RuPt4Pd3 [I4/mmm], (100) surface, 9.7 Å film | r2SCAN meta-GGA | mean distance to the nearest neighbour 2.698 Å | distance between the film's outermost nuclei 7.857 Å | shortest distance between two atoms 2.644 Å
cubic V₃Ru (110) surface [Fm-3m], 6.3 Å thick film | r2SCAN meta-GGA | mean distance to the nearest neighbour 2.521 Å | distance between the film's outermost nuclei 4.231 Å | shortest distance between two atoms 2.483 Å
Fe₃Sn, thin (10-10)-oriented layer, ≈9 Å thick, Sn → Pb substitution at the outermost Sn sites | DFT (PBEsol) | mean distance to the nearest neighbour 2.444 Å | height between the outermost atoms 8.307 Å | distance from a replaced site to the nearest atom of the rest of the film 2.740 Å
tetragonal TiRh₈ (110) surface [I4/mmm], 5.7 Å thick film | r2SCAN meta-GGA | mean distance to the nearest neighbour 2.612 Å | distance between the film's outermost nuclei 3.622 Å | shortest distance between two atoms 2.606 Å
orthorhombic FeAl (001) surface [Imma], 16.3 Å thick film | r2SCAN meta-GGA | mean distance to the nearest neighbour 2.472 Å | distance between the film's outermost nuclei 14.49 Å | shortest distance between two atoms 2.388 Å
rocksalt GaP (001) surface [Fm-3m], 10.2 Å thick film | r2SCAN meta-GGA | mean distance to the nearest neighbour 2.471 Å | distance between the film's outermost nuclei 7.695 Å | shortest distance between two atoms 2.458 Å
rhombohedral CoNiCu₃ (11-20) surface [R3m], 7.4 Å thick film | r2SCAN meta-GGA | mean distance to the nearest neighbour 2.402 Å | distance between the film's outermost nuclei 6.163 Å | shortest distance between two atoms 2.322 Å
PtPdAgB [R3m], (11-20) surface, 4.6 Å film | r2SCAN meta-GGA | mean distance to the nearest neighbour 2.208 Å | distance between the film's outermost nuclei 3.177 Å | shortest distance between two atoms 1.971 Å